Calculated properties

Task: estimate the r²SCAN+rVV10 result for Br<sub>6</sub>CdCs<sub>2</sub>H<sub>2</sub> (C2/m, monoclinic).
Answer: energy above hull 54 meV/atom, cohesive energy 2.61 eV/atom and density 4.28 g/cm³

Task: estimate the HSE result for CrTcF6 (C2/m).
Answer: sizes of the largest moments within atomic spheres (Cr) 2.46 μB and sizes of the largest moments within atomic spheres (Tc) 1.24 μB

Task: estimate the r²SCAN result for MgPd<sub>8</sub>Ga<sub>2</sub> intermetallic (C2/m, monoclinic).
Answer: interband ε2 (0.5 eV) 66, interband ε2 (0.75 eV) 40, interband ε2 (1 eV) 34, interband ε2 (1.25 eV) 30, interband ε2 (1.5 eV) 23 and interband ε2 (2 eV) 17

Task: estimate the r²SCAN + spin-orbit coupling result for the rubidium bismuth selenide Rb<sub>3</sub>BiSe<sub>3</sub> (P2<sub>1</sub>3, cubic).
Answer: valence spin splitting 17 meV, conduction spin splitting 6 meV and conduction spin splitting coefficient α 0.12 eV Å

Task: estimate the r²SCAN result for LaY<sub>2</sub>Au intermetallic (Pnma, orthorhombic).
Answer: formation energy -0.5 eV/atom

Task: estimate the r²SCAN result for the cobalt manganese sulfide Co<sub>5</sub>MnS<sub>8</sub> (F-43m, cubic).
Answer: formation energy -0.6 eV/atom

Q: What does r²SCAN give for the lanthanum bismuth aluminum oxide LaBiAl<sub>2</sub>O<sub>6</sub> (Imm2, orthorhombic)?
A: The field gradient Vzz (La) is -4.90 ×10²¹ V/m², the field gradient's asymmetry (La) is 0.62, the quadrupole coupling size (La) is 24.4 MHz, the highest NQR line (La) is 5.02 MHz, the field gradient Vzz (Bi) is -14.9 ×10²¹ V/m² and the field gradient's asymmetry (Bi) is 0.96.

Q: What does r²SCAN+rVV10 shifted to the HSE06 gap give for Rb2EuI4 (Pbam)?
A: The refractive index at 589 nm (along a) is 1.75, the refractive index at 589 nm (along b) is 1.75 and the refractive index at 589 nm (along c) is 1.77.